Calculated properties

[PBEsol] ZrGe [No. 225], (001)-oriented surface, 16.2 Å film: computed energy band gap = 0.0 eV; vs measured: bulk ZrGe (Pnma): band gap = 0 eV (metallic, no gap)